Within HSE06, Y3NS3 (P2_1/c, No. 14) is found to have a calculated band gap of 3.20 eV.
Y4Ge3 (I-43d) was studied in HSE06, where its calculated band gap equals 0.00 eV.
Within HSE06, Na4ScNp3N8 (C2/m, No. 12) is found to have a calculated band gap of 0.96 eV.
RbO2H2F (P-421m) was studied in r2SCAN, where its calculated band gap equals 4.94 eV.
Within r2SCAN, AgAu3Al (P2_1/c, No. 14) is found to have a calculated band gap of 0.00 eV.
Within r2SCAN, SrCaTi2N4 (P4mm) is found to have a calculated band gap of 1.17 eV.
Within HSE06, Rb2CaUSe4 (P2/m, No. 10) is found to have a calculated band gap of 2.25 eV.
Ni5(TeO3)4Br2 (C2/c, No. 15) was studied in HSE06, where its calculated band gap equals 3.94 eV.
Within HSE06, SrVSeO6 (P-31c) is found to have a calculated band gap of 2.95 eV.
Pr2CrO6 (C2/c, No. 15) was studied in HSE06 (remark: 4f levels left out), where its calculated band gap equals 3.10 eV.
CsTlV2O6 (C2/c, No. 15) was studied in HSE06, where its calculated band gap equals 3.92 eV.
Ba7Nb4MoO20 (P3m1, No. 156) was studied in r2SCAN, where its calculated band gap equals 2.96 eV.
Pr2GaSbO7 (Imma, No. 74) was studied in r2SCAN (remark: 4f levels left out), where its calculated band gap equals 2.92 eV.
Within r2SCAN+U, Ni3PoO6 (R3) is found to have a calculated band gap of 0.48 eV.
LiEuBr4 (I4_1/a, No. 88) was studied in HSE06, where its calculated band gap equals 0.63 eV.
Within HSE06, CsPdTc2O8 (C2/m) is found to have a calculated band gap of 1.22 eV.